Calculated properties

## Rb2SnSeTe (P21/m)
DFT-HSE06 results
n(589 nm): 3.329
extinction coefficient k at 589 nm: 0.836
n(193 nm): 1.451
extinction coefficient k at 193 nm: 1.289

## tetragonal WCo₄Ti₅ (No. 123)
DFT-PBEsol results
remark: doubtful: two programs disagree under PBEsol
n(589 nm): 3.846
extinction coefficient k at 589 nm: 3.464
extinction coefficient k at 193 nm: 2.426

## monoclinic Ag₂HgSnS₃Se (No. 8)
DFT-PBEsol results
n(589 nm): 2.878
n(193 nm): 2.032
extinction coefficient k at 193 nm: 1.806

## hexagonal molybdenum ditelluride (No. 187), at 2 gigapascals
r²SCAN+rVV10 results
remark: doubtful
n(589 nm): 4.140
measured: MoTe2 (2H, P63/mmc): refractive index = 4.9 (single crystal, in the basal plane, 77 K, long-wavelength limit, n-type)